Compound & Symmetry & Functional & Remark & Result \\
\hline
MgTiZnPt & F$\bar{4}$3m & DFT (r2SCAN) & - & ΔE$_f$ -0.63 eV per atom \\
ZrSnS$_3$Se & C2/m & PET-OMAD-S (machine-learned potential) & - & bulk modulus B$_0$ 38 GPa \\
AuCu$_5$Sn$_2$ & Amm2 & DFT-PBEsol & doubtful & electronic DOS in a window of about ±0.2 eV centered on the Fermi energy 0.275 states/eV per atom \\
Ta$_2$Ti$_2$MoP$_5$ & P$\bar{6}$m2 & DFT (r2SCAN) & - & V/N 15.5 Å³ per atom \\